* elemental silicon (Si) (space group Fd-3m, cubic), ordered C-for-Si substitution (1 per 32 Si sites), Si31C (I-43m), uncharged cell, pure shear stress on (111) along [11-2], other stresses zero: r2SCAN strain energy at 42% shear strain 366.5 meV per atom
* indium monophosphide (InP) (space group F-43m, cubic), ordered Ga-for-In substitution (1 per 8 In sites), In7GaP8 (F-43m), uncharged cell, pure shear stress on (111) along [11-2], other stresses zero: r2SCAN strain energy at 42% shear strain 237.1 meV per atom
* elemental tantalum (Ta) (space group Im-3m, cubic), uniaxial strain εzz, z ⊥ (111), εxx = εyy = εxy = 0: r2SCAN (remark: past the first instability in r2SCAN) strain energy at 27% tensile strain 685.2 meV per atom, strain energy at 30% tensile strain 800.7 meV per atom, strain energy at 33% tensile strain 919.6 meV per atom, strain energy at 36% tensile strain 1040.8 meV per atom, strain energy at 39% tensile strain 1163.7 meV per atom, strain energy at 42% tensile strain 1287.3 meV per atom
* aluminium nitride (AlN) (space group P63mc, hexagonal), ordered Y-for-Al substitution (1 per 2 Al sites), wurtzite, charge-neutral AlYN2 cell, space group P3m1, Y occupying entire (0001) planes, (10-10)[-12-10] shear with all other stress components relaxed: r2SCAN strain energy at 15.7% shear strain 47.7 meV per atom, strain energy at 17.5% shear strain 56.0 meV per atom, strain energy at 21% shear strain 70.3 meV per atom
* gallium mononitride (GaN) (space group P63mc, hexagonal), ordered Be-for-Ga substitution (1 per 8 Ga sites), hexagonal wurtzite, P3m1-symmetric Ga7BeN8 cell with no net charge, stretched along [0001], free of lateral and shear stress: r2SCAN strain energy at 9.7% tensile strain 97.1 meV per atom, strain energy at 10% tensile strain 101.0 meV per atom, strain energy at 12.5% tensile strain 142.2 meV per atom
* WSi2 (space group I4/mmm), C11b structure, in compression along [110], other stresses relaxed: r2SCAN energy increase ΔE over the unstrained state at 12% compressive strain 369.8 meV per atom, energy increase ΔE over the unstrained state at 14% compressive strain 516.8 meV per atom
* gallium monoarsenide (GaAs) (space group F-43m, cubic), ordered Zn-for-Ga substitution (1 per 8 Ga sites), Ga7ZnAs8 (F-43m), uncharged cell, pure shear stress on (111) along [11-2], other stresses zero: r2SCAN strain energy at 42% shear strain 260.7 meV per atom, strain energy at 45.5% shear strain 291.8 meV per atom
* NiAl (space group Pm-3m), in shear on (112) along [-1-11], other stresses relaxed: r2SCAN strain energy at 21% shear strain 55.7 meV per atom, strain energy at 24.5% shear strain 71.8 meV per atom, strain energy at 28% shear strain 89.2 meV per atom, strain energy at 31.5% shear strain 107.9 meV per atom, strain energy at 35% shear strain 127.6 meV per atom, strain energy at 38.5% shear strain 148.5 meV per atom
* MoSi2 (space group I4/mmm), C11b structure, in tension along [100], other stresses relaxed: r2SCAN (remark: past the first instability in r2SCAN) strain energy at 15% tensile strain 275.3 meV per atom, strain energy at 16.4% tensile strain 321.0 meV per atom, strain energy at 17.5% tensile strain 354.6 meV per atom, strain energy at 18.1% tensile strain 373.6 meV per atom, strain energy at 18.8% tensile strain 391.9 meV per atom, strain energy at 20% tensile strain 425.5 meV per atom
* nickel monosilicide (NiSi) (space group Pnma, orthorhombic), structure type MnP, lattice parameters b < a < c, [101] tensile test under uniaxial stress conditions: r2SCAN (remark: past the peak, where the crystal may have given way) strain energy at 4.1% tensile strain 10.2 meV per atom
* aluminum(III) oxide (Al2O3) (space group R-3c, rhombohedral), corundum structure, (0001)[2-1-10] shear, all other stress components relaxed: r2SCAN strain energy at 1.4% shear strain 0.8 meV per atom, strain energy at 3.5% shear strain 4.9 meV per atom, strain energy at 7% shear strain 19.1 meV per atom, strain energy at 10.5% shear strain 41.9 meV per atom, strain energy at 14% shear strain 71.4 meV per atom, strain energy at 17.5% shear strain 104.8 meV per atom
* zinc monoxide (ZnO) (space group P63mc, hexagonal), hexagonal wurtzite, shear plane (0001), shear direction [2-1-10], cell otherwise free to deform: r2SCAN strain energy at 1.4% shear strain 0.3 meV per atom, strain energy at 3.5% shear strain 1.8 meV per atom, strain energy at 7% shear strain 6.9 meV per atom, strain energy at 10.5% shear strain 15.3 meV per atom, strain energy at 14% shear strain 26.7 meV per atom, strain energy at 17.5% shear strain 40.9 meV per atom
* germanium (Ge) (space group Fd-3m, cubic), stretched along [211], otherwise unconstrained: r2SCAN strain energy at 1% tensile strain 1.0 meV per atom, strain energy at 2.5% tensile strain 6.0 meV per atom, strain energy at 5% tensile strain 22.8 meV per atom, strain energy at 7.5% tensile strain 49.0 meV per atom, strain energy at 10% tensile strain 83.0 meV per atom, strain energy at 12.5% tensile strain 122.9 meV per atom
* Cu (space group Fm-3m), in uniaxial strain normal to (111), lateral lattice held: r2SCAN strain energy at 1.2% tensile strain 1.5 meV per atom, strain energy at 3% tensile strain 8.5 meV per atom, strain energy at 6% tensile strain 31.2 meV per atom, strain energy at 9% tensile strain 64.5 meV per atom, strain energy at 12% tensile strain 105.7 meV per atom, strain energy at 15% tensile strain 152.6 meV per atom
* wolfram (W) (space group Im-3m, cubic), isotropic in-plane tensile strain, (100) orientation, out-of-plane lattice spacing optimized: r2SCAN elastic strain energy per atom under a biaxial strain of 9.5% 428.8 meV per atom, elastic strain energy per atom under a biaxial strain of 10% 462.9 meV per atom
* trisilicon tetranitride (Si3N4) (space group P63/m, hexagonal), beta-Si3N4 structure type, under isotropic tensile stress: r2SCAN elastic strain energy per atom at an average linear strain of 0.8% 4.6 meV per atom, elastic strain energy per atom at an average linear strain of 2% 28.0 meV per atom, elastic strain energy per atom at an average linear strain of 4% 106.1 meV per atom, elastic strain energy per atom at an average linear strain of 6% 226.0 meV per atom, elastic strain energy per atom at an average linear strain of 8% 380.0 meV per atom, elastic strain energy per atom at an average linear strain of 10% 561.4 meV per atom
* LiNbO3 (space group R3c), LiNbO3-type structure, in shear on (01-12) along [0-111], other stresses relaxed: r2SCAN strain energy at 16.6% shear strain 67.9 meV per atom, strain energy at 17.5% shear strain 73.9 meV per atom, strain energy at 17.9% shear strain 77.0 meV per atom, strain energy at 18.4% shear strain 79.9 meV per atom, strain energy at 19.2% shear strain 85.2 meV per atom, strain energy at 21% shear strain 93.4 meV per atom
* carborundum (SiC) (space group F-43m, cubic), (111)[1-10] shear loading, all other σij = 0: r2SCAN strain energy at 21% shear strain 217.9 meV per atom, strain energy at 24.5% shear strain 288.6 meV per atom, strain energy at 28% shear strain 365.1 meV per atom, strain energy at 31.5% shear strain 445.7 meV per atom, strain energy at 35% shear strain 528.1 meV per atom, strain energy at 38.5% shear strain 610.3 meV per atom
* hafnium(IV) oxide (HfO2) (space group P21/c, monoclinic), baddeleyite cell with a < b < c and β = 100°, uniaxially strained normal to the (100) plane at fixed in-plane lattice parameters: r2SCAN strain energy at 1.2% tensile strain 1.9 meV per atom, strain energy at 3% tensile strain 11.8 meV per atom, strain energy at 6% tensile strain 46.8 meV per atom, strain energy at 9% tensile strain 102.5 meV per atom
* nickel (Ni) (space group Fm-3m, cubic), stretched along [110], otherwise unconstrained: PBEsol strain energy at 10% tensile strain 52.8 meV per atom, strain energy at 12.5% tensile strain 68.4 meV per atom
* silicon(IV) oxide (SiO2) (space group P3121, trigonal), alpha-quartz form, [2-1-13] tensile test, cell otherwise relaxed: r2SCAN (remark: the indices depend on the axes' setting, which may be turned 180° about c from the usual one) strain energy at 17.5% tensile strain 145.6 meV per atom, strain energy at 20% tensile strain 198.5 meV per atom, strain energy at 22.5% tensile strain 259.3 meV per atom, strain energy at 25% tensile strain 327.3 meV per atom, strain energy at 27.5% tensile strain 401.5 meV per atom, strain energy at 30% tensile strain 480.8 meV per atom
* indium metal (In) (space group I4/mmm, tetragonal), body-centred tetragonal structure, in tension along [001], other stresses relaxed: r2SCAN (remark: in r2SCAN the structure is unstable, or nearly so, even before it's strained) strain energy at 30% tensile strain 105.3 meV per atom, strain energy at 32.5% tensile strain 120.9 meV per atom, strain energy at 35% tensile strain 136.9 meV per atom, strain energy at 37.5% tensile strain 153.0 meV per atom, strain energy at 40% tensile strain 169.2 meV per atom, strain energy at 42.5% tensile strain 185.4 meV per atom
* TaN (space group P-6m2), WC-type structure, in shear on (0001) along [1-100], other stresses relaxed: r2SCAN strain energy at 17.5% shear strain 215.4 meV per atom, strain energy at 19.2% shear strain 246.7 meV per atom, strain energy at 21% shear strain 276.6 meV per atom
* carbon (C) (space group Fd-3m, cubic), compressive loading in the [111] direction, uniaxial stress state: r2SCAN energy increase ΔE over the unstrained state at 0.8% compressive strain 1.5 meV per atom, energy increase ΔE over the unstrained state at 2% compressive strain 9.2 meV per atom, energy increase ΔE over the unstrained state at 4% compressive strain 38.1 meV per atom, energy increase ΔE over the unstrained state at 6% compressive strain 89.0 meV per atom, energy increase ΔE over the unstrained state at 8% compressive strain 164.3 meV per atom, energy increase ΔE over the unstrained state at 10% compressive strain 266.4 meV per atom
* RuAl (space group Pm-3m), in shear on (110) along [001], other stresses relaxed: r2SCAN (remark: run without spin, though a magnetic state lies lower at the highest stress; past the first instability in r2SCAN) strain energy at 21% shear strain 199.8 meV per atom, strain energy at 24.5% shear strain 253.0 meV per atom, strain energy at 28% shear strain 304.8 meV per atom
* titanium(III) nitride (TiN) (space group Fm-3m, cubic), stretched along [100], otherwise unconstrained: r2SCAN (remark: past the first instability in r2SCAN) strain energy at 10% tensile strain 115.0 meV per atom, strain energy at 12.5% tensile strain 162.3 meV per atom, strain energy at 15% tensile strain 210.8 meV per atom, strain energy at 17.5% tensile strain 258.6 meV per atom
* Ir (space group Fm-3m), in uniaxial strain normal to (111), lateral lattice held: r2SCAN (remark: past the first instability in r2SCAN) strain energy at 9% tensile strain 204.0 meV per atom, strain energy at 12% tensile strain 330.4 meV per atom, strain energy at 15% tensile strain 468.8 meV per atom, strain energy at 18% tensile strain 611.4 meV per atom, strain energy at 21% tensile strain 753.3 meV per atom, strain energy at 24% tensile strain 891.9 meV per atom
* lithium metatantalate (LiTaO3) (space group R3c, rhombohedral), LiNbO3 structure, sheared on the (0001) plane in the [-1100] direction, all other stresses zero: r2SCAN (remark: past the first instability in r2SCAN) strain energy at 17.5% shear strain 92.7 meV per atom, strain energy at 18.4% shear strain 100.6 meV per atom, strain energy at 19.2% shear strain 107.8 meV per atom, strain energy at 21% shear strain 122.6 meV per atom, strain energy at 24.5% shear strain 153.1 meV per atom
* zirconium boride (ZrB2) (space group P6/mmm, hexagonal), AlB2 structure, sheared on the (10-10) plane in the [0001] direction, all other stresses zero: r2SCAN strain energy at 1.4% shear strain 1.6 meV per atom, strain energy at 3.5% shear strain 10.1 meV per atom, strain energy at 7% shear strain 39.9 meV per atom, strain energy at 10.5% shear strain 88.5 meV per atom, strain energy at 14% shear strain 154.3 meV per atom, strain energy at 17.5% shear strain 235.0 meV per atom
* metallic silver (Ag) (space group Fm-3m, cubic), stretched along [110], otherwise unconstrained: r2SCAN strain energy at 8.8% tensile strain 17.7 meV per atom, strain energy at 10% tensile strain 20.8 meV per atom